[HISS] N on O's site near the interface of amorphous HfO2 on amorphous In3GaZn2O8, 0.5 Å into the amorphous In3GaZn2O8 from interface 1, at a site bonded to 1 Ga + 1 Hf + 1 Zn (remark: one site in one model; a metastable level in HSE06; the same calculation in HSE06 missed its lab check): transition level above valence band of amorphous In3GaZn2O8 (+1/0) = 1.70 eV